Calculated properties

Formula & Symmetry & Case & Functional & Remark & Result \\
\hline
OH/H2O-terminated GaN(0001) (3:1 ratio, all surface Ga atoms capped) & - & band of the O-H stretch of hydrogen-bonded OH2 bonded to Ga (the 3rd highest in wavenumber of 5 such; one mode per cell), 1.0 nm² cell & r2SCAN+rVV10 & not checked against measurements; the slab has an unscreened polarization field & infrared intensity (per cell, field normal to the surface) 2.2 km/mol \\
O loss from CH3C(O)2CHC(CH3)O* to give acac* + O* on Ru(10-11) & - & acac: acetylacetonate & RPBE//rev-vdW-DF2 & - & activation barrier from the adsorbed reactant 0.18 eV \\
Σ43 (556)[1-10] symmetric tilt grain boundary in bcc Nb & - & - & r²SCAN & not checked against measurements & work of cleaving the perfect crystal on the boundary's planes 5.07 J/m² \\
Ni-site Cu at the [1-10] symmetric tilt Σ3 (112) grain boundary in CsCl-type NiAl & - & one solute atom per 0.80 nm² & r²SCAN & not checked against measurements & segregation energy from a substitutional site in bulk NiAl (negative if bound) (most stable site) -0.15 eV \\
the reaction Al(C2H5)3Cl* → Al(C2H5)3* + Cl* on Al-terminated θ-CuAl2(001) & - & - & harmonic transition-state theory on r2SCAN+rVV10//rev-vdW-DF2 & the same calculation in rev-vdW-DF2 missed its lab check on barriers; the saddle is mainly another motion than the bond's breaking & log10 of the forward rate constant in s⁻¹ (200 °C) 8.5; log10 of the forward rate constant in s⁻¹ (300 °C) 9.2; log10 of the forward rate constant in s⁻¹ (400 °C) 9.7; log10 of the backward rate constant in s⁻¹ (300 °C, per site at unit coverages) 8.3 \\
Si-terminated fluorite CoSi2(111) / about 5 Å of melt-quenched TaN / Si-terminated fluorite CoSi2(111) junction & - & the lowest in energy of 3 small samples, listed from the bottom up, close-packed rows parallel, the two leads aligned & PBEsol + Landauer transport & the same calculation in r2SCAN missed its lab check on sharp joins of pure metals; a learned potential made the glass; the film has reacted with the leads & specific resistance 3.47 fΩ m²; mean electron reflection probability 74.2 %; Landauer conductance per area 0.2139 ×10¹⁵ S/m² \\
melt-quenched amorphous InGaZnO4 (quench rate 3 K/ps) & - & O atom (bonded to 1 In, 1 Ga and 2 Zn at 1.86 to 2.22 Å), defect-free, quenched sample 5 & r²SCAN & such values missed their lab check; a learned potential made the glass & quadrupole coupling C_Q of ¹⁷O 1.91 MHz; field-gradient asymmetry η 0.57 \\
addition reaction WOCl4 + BCl3 → W(BCl2O)Cl5 in the gas phase & - & - & PW6B95-D3(BJ)//ωB97X-D3(BJ) & not checked against measurements & transition-state enthalpy at 298 K (relative to the separated reactants, singlet path, step 1 of 2) 44.1 kJ/mol \\
amorphous oxide with a metal composition of In:Ga:Zn = 1:1:2 & - & In atom (neighbours O at 2.02, 2.05, 2.10, 2.13 and 2.33 Å; nearest metal Ga at 3.04 Å; 5.16 Å from the defect) at an O vacancy (charge +1; the missing O was bonded to 1 In, 1 Ga and 2 Zn; nearest metals Zn at 1.8 Å, In at 2.0 Å, Zn at 2.3 Å, Ga at 2.5 Å and Zn at 3.2 Å) & HSE06 on r2SCAN geometries & a learned potential made the glass; it may ionize in a larger cell; this form is never the stable one in HSE06 & net s spin on the atom (in its PAW sphere) 0.004 electrons; net p spin on the atom (in its PAW sphere) 0.002 electrons; net d spin on the atom (in its PAW sphere) 0.001 electrons \\
cleavage of the Si-N bond in Si(NHSiH3)(NH2)2-NH2 (a Si3N4 model cluster) by aqueous F⁻ & - & 3 further explicit waters, etchant at 1 mol/L, associative path & DLPNO-CCSD(T)/CBS//B3LYP-D4 plus ωB97M-V/SMD solvation & this method missed its lab check; the change with temperature is unreliable; ωB97M-V's Si-N barriers are far below those from measured etch rates & log10 of the Eyring rate per bond in s⁻¹ (80 °C, 1 mol/L of etchant) -0.3 \\
amorphous oxide with a metal composition of In:Ga:Zn = 10:1:1 & - & In atom (bonded to 6 O; to 5 O without the defect; 3.04 Å from the defect) at an O vacancy (charge 0; the missing O was bonded to 3 In; nearest metals In at 1.8 Å, In at 1.8 Å, In at 3.0 Å, In at 3.2 Å and In at 3.5 Å) & LAK on r2SCAN geometries & such values missed their lab check, which had only other elements; a learned potential made the glass; the sign means little, as η is near 1 & quadrupole coupling C_Q of ¹¹⁵In -310 MHz \\
Br⁻ production by DEA to gas-phase SiBrI with SiI as the neutral fragment & - & - & ωB97M-V//ωB97X-D3(BJ) & not checked against measurements & thermochemical threshold energy at 0 K 0.39 eV \\
aqueous cleavage of the Ga-O bond of Ga(OH)2(H2O)-OSn(OH)3 (a cluster model of an oxide of In, Ga, Zn or Sn, such as IGZO or ITO) by acid hydrolysis with H3O⁺ & - & 3 further explicit waters, etchant at 1 mol/L, hydrolysis & PBE0-D3(BJ)/SMD//B3LYP-D4 & this method missed its lab check; the change with temperature is unreliable; the metal has fewer neighbors than in many solids, so may react far more easily than its film; the metal may hold too few waters; ωB97M-V's barriers on metals are below measured ones; forms with a further bridge, which can be much lower, were left out & log10 of the Eyring rate per bond in s⁻¹ (80 °C, 1 mol/L of etchant) 6.7; log10 of the Eyring rate per bond in s⁻¹ (160 °C, 1 mol/L of etchant) 7.6 \\
C2H2(ads) → 2 CH(ads) on NiSi2(111) with Si termination & - & - & harmonic transition-state theory on optB88-vdW//rev-vdW-DF2 & the same calculation in rev-vdW-DF2 missed its lab check on barriers; a much lower path may exist & log10 of the forward rate constant in s⁻¹ (200 °C) -7.6; log10 of the forward rate constant in s⁻¹ (300 °C) -3.9; log10 of the forward rate constant in s⁻¹ (400 °C) -1.3; log10 of the backward rate constant in s⁻¹ (300 °C, per site at unit coverages) 4.5; log10 of the reaction probability per collision from the gas (300 °C) -5.5 \\
single nickel atom on the (100) face of tungsten & - & - & r2SCAN+rVV10 & this method missed its lab check on barriers; the slab's magnetism may be an artefact & barrier for exchange with a surface atom 1.572 eV \\
gas-phase F⁺ formation via e⁻ + CF3CF=CHF → F⁺ + CHFCFCF2 + 2e⁻ & - & parent molecule: (Z)-1,2,3,3,3-pentafluoropropene & CCSD(T)//ωB97X-D3(BJ) & - & thermochemical threshold energy at 0 K 22.43 eV \\
Si(110) with a single hydrogen atom chemisorbed on each first-layer silicon atom & - & etch step (*Si)(*SiH)SiF2 + HF(g) + HF(g) → (*SiH)SiF3 + *SiH + HF(g) (HF breaking the Si-Si back bond, with a second HF as the proton's relay; once the site has reacted with 1 HF), 1.25 nm² cell & r2SCAN+rVV10 & - & zero-point correction to the activation barrier (from the adsorbed state) -0.12 eV; zero-point correction to the transition-state energy (relative to the separated reactants) 0.03 eV; zero-point correction to the co-adsorption energy of both molecules before reaction 0.15 eV; zero-point correction to the reaction energy (from the separated reactants to the separated products) 0.04 eV \\
the fcc Cu(111) / D022 Al3Hf(112) junction & - & listed from the bottom up, matched at 15:3 surface cells, strained by up to 3%, each crystal's close-packed rows turned from the last one's by 11° & r²SCAN & an idealized interface & interlayer spacing (between the lower Cu and the upper Al3Hf) 2.19 Å; shortest Cu-Al distance (between the lower Cu and the upper Al3Hf) 2.38 Å; shortest Cu-Hf distance (between the lower Cu and the upper Al3Hf) 2.51 Å \\
Sn(NMe2)4 adsorbed on fluorinated β-Ga2O3(010), with 2.9 terminal F and 8.7 bridging F per nm² & - & coverage 0.73 per nm², intact & HSE06-D3//r2SCAN+rVV10 & not checked against measurements; the surface is metastable, as it has a lower form & adsorption energy (negative if bound) -3.62 eV \\
monoclinic HfO2 & P21/c & Fe on Hf's site, charge +2, spin 3, about C1 symmetry, nucleus: Hf with 7 O at 2.02 to 2.23 Å, 3.91 Å from the atom with the most spin & DD-PBE0 on HSE06 geometries & hardly checked against measurements for such a metal; a lower, rearranged state exists; the isotropic part lacks core polarization & isotropic ¹⁷⁷Hf hyperfine coupling a -4.89 MHz; axial ¹⁷⁷Hf hyperfine coupling b (A∥ = a + 2b) 0.12 MHz \\
one CH4 molecule on free-standing graphene with a six-atom hole (one ring) whose 6 rim atoms are replaced by N & - & - & r2SCAN+rVV10 & r2SCAN+rVV10 missed its lab check on the few such cases measured; the molecule can also react with the sheet & energy relative to the free gas (at the transition state for passing through) 1.19 eV; adsorption energy (in its physisorption well, negative if bound) -0.187 eV; barrier to pass through the sheet from its physisorption well 1.38 eV \\
amorphous Al2O3 surface bearing 7.2 OH groups per nm² & - & reaction [C5H9O2]* + MoCl5 → Cl* + [C5H9O2]MoCl4* at a full inhibitor layer of pivalic acid (bound by tBuCOOH + OH* → C5H9O2* + H2O; 3.6 per nm²), 1.11 nm² cell, gas at 10 Pa & transition-state theory on rev-vdW-DF2//r2SCAN+rVV10 & not checked against measurements; from a constrained structure, not a true saddle; one patch of a glass that a learned potential made; the slab has a lower form; with estimated vibrations & Arrhenius activation energy of the reaction from the adsorbed state (400 °C) 3.64 eV; log10 of the rate constant of the reaction from the adsorbed state in s⁻¹ (400 °C) -16.9; log10 of the reaction probability per collision (400 °C) -31.8 \\
bare TiN(100) substrate compared with an amorphous Si3N4 substrate exposing 4.3 NH2 and 4.3 NH sites per nm² & - & initial uptake of (benzene)(1,3-cyclohexadiene)ruthenium after the inhibitor acetic acid (100 Pa; a layer with a one-molecule gap in each cell wherever it stays), precursor at 10 Pa & transition-state theory on r2SCAN+rVV10 (no better than guessing on published processes) & this method missed its lab check on sticking probabilities; first steps on ideal surfaces, not a film's selectivity; one patch of a glass that a learned potential made; the limits are for a further step that takes 1 s or no time; the slab has a lower form; this approach missed its lab check on selectivity; uptake on Si3N4 may be too low; uptake on TiN(100) is rough & lower limit of log10 of the uptake rate on TiN(100) over that on Si3N4 (150 °C) 11.6; lower limit of log10 of the uptake rate on TiN(100) over that on Si3N4 (250 °C) 7.1; lower limit of log10 of the uptake rate on TiN(100) over that on Si3N4 (350 °C) 4.0; upper limit of log10 of the uptake rate on TiN(100) over that on Si3N4 (150 °C) 21.0; upper limit of log10 of the uptake rate on TiN(100) over that on Si3N4 (250 °C) 19.7; upper limit of log10 of the uptake rate on TiN(100) over that on Si3N4 (350 °C) 18.8 \\
gas-phase dissociative ionization e⁻ + RuCp(CO)2 → RuCp(CO)⁺ + CO + 2 e⁻ & - & - & PBE0-D3(BJ)//ωB97X-D3(BJ) & not checked against measurements & thermochemical threshold energy at 0 K 8.94 eV \\
adsorbate-free Mo (110) facet & - & Cl atom (bonded to Mo, and to Mo of the surface; one of 2 alike) of intact adsorbed MoCl5, coverage 0.89 per nm² & RPBE ΔSCF on r2SCAN+rVV10 geometries & not checked against measurements; may be in another magnetic state; at best metastable, as a reacted form is lower & core-level Cl 2p3/2 binding-energy shift (relative to Cl bonded to H in gaseous HCl, after adding the adsorbate-free surface's work function) -4.28 eV \\
the reaction CCHC(CHC)CHC* → CCHCCHC* + CHC* on Ni(111) & - & - & optB88-vdW//rev-vdW-DF2 & the same calculation in rev-vdW-DF2 missed its lab check & activation barrier from the adsorbed reactant 1.31 eV \\
LaF3(0001) slab & - & reaction La* + F* + SiI4(g) → LaI* + SiFI3(g) at a top La atom (originally bonded to 9 F), 1.33 nm² cell & rev-vdW-DF2//r2SCAN+rVV10 & not checked against measurements & reaction energy of the ligand's uptake -0.55 eV \\
Si3H8 adsorbed on Si-terminated TiSi(210) (axes b < c < a) & - & - & RPBE//rev-vdW-DF2 & the same calculation in rev-vdW-DF2 missed its lab check; an adsorbate has partly split & adsorption energy (negative if bound) -0.94 eV; formation energy (against SiH4(g) and H2(g)) -0.74 eV \\
a 4-layer stack of MoSe2 in AbA BcB CaC AbA stacking & - & sites lettered from the bottom, anions in capitals & optB86b-vdW & not checked against measurements & mean electrostatic potential at layer 2's atoms minus layer 1's (from the bottom) -42.1 mV; mean electrostatic potential at layer 3's atoms minus layer 2's (from the bottom) -52.5 mV; mean electrostatic potential at layer 4's atoms minus layer 3's (from the bottom) -60.2 mV \\
adsorbate-free Co (0001) facet & - & C atom (bonded to H and 2 O) of intact adsorbed HCOOH, coverage 1.19 per nm² & r2SCAN ΔSCF on r2SCAN+rVV10 geometries & not checked against measurements & core-level C 1s binding-energy shift (relative to C bonded to H and 2 O in gaseous HCOOH, after adding the adsorbate-free surface's work function) -3.43 eV; initial-state part of the C 1s shift (relative to C bonded to H and 2 O in gaseous HCOOH, after adding the adsorbate-free surface's work function) 1.27 eV; final-state (screening) part of the C 1s shift (relative to C bonded to H and 2 O in gaseous HCOOH, after adding the adsorbate-free surface's work function) -4.70 eV \\
solid Mo(C4H6)(C5H5)(allyl) (C4H6 has SMILES C=CC=C) & - & molecular crystal, space group P21/c, 4 formula units per primitive cell & PBE0-D4//rev-vdW-DF2 & the same calculation in rev-vdW-DF2 missed its lab check on differences between like compounds & static sublimation energy (no vibrations) 89.7 kJ/mol; sublimation enthalpy at 298 K (estimated as the static energy minus 2RT) 84.8 kJ/mol; D4 dispersion part of the static sublimation energy 94.4 kJ/mol \\
gaseous Ru(CO)3(PMe3) & - & name: tricarbonyl(trimethylphosphine)ruthenium & binary-encounter-Bethe (BEB) theory on Hartree-Fock orbitals with an ωB97M-V threshold & not checked against measurements; Hartree-Fock's electronic state may differ from DFT's & peak total electron-impact ionization cross section 25.0 Å²; electron energy at the peak of the ionization cross section 82 eV \\